When Ba3Pb2S6Sn [C2] is calculated with WC, the formation energy per atom is -1.46 eV atom⁻¹. We ran DFT-LDA on niobium arsenide [I41md] (+3.6% shear strain between [100] and [001]) and found that its lowest optical-branch frequency at the BZ center (negative for an imaginary mode) is 151.7 cm-1. We ran HSE on CdCu2Se2SiTe2 [Fmm2] (on the lattice of Cu2ZnSiSe2Te2) and found that its calculated energy gap is 1.32 eV. We ran r2SCAN+rVV10 on CaI6In2Mg [Pm] and found that its mass per unit volume is 4.509 g/cm^3, its mean nearest-neighbour distance is 3.056 angstrom, its unit-cell parameter a is 9.102 angstrom, its cell length b is 4.424 angstrom, its unit-cell edge length c is 9.737 angstrom and its β (conventional cell) is 97.62 °. We ran r²SCAN on K2LaTe4Y [P2/m] and found that its hole effective mass (harmonic mean over directions) is 0.446 mₑ and its ω_max(Γ) of the simulation cell is 166.8 cm-1. We ran HSE on AgAlSe4Si [I-4] (+2% uniaxial strain along [001], other dimensions held) and found that its calculated energy gap is 2.83 eV. When Cs2BaCaZnSe4 [Cm] (+1% biaxial strain in the (010) plane) is calculated with GGA-PBEsol, the volume is 35.5 Å3/atom. When Cl4I2Rb2Te [I4/m] is calculated with HSE (remark: doubtful: it includes the strain energy of another functional's geometry), the formation energy per atom is -1.17 eV atom⁻¹.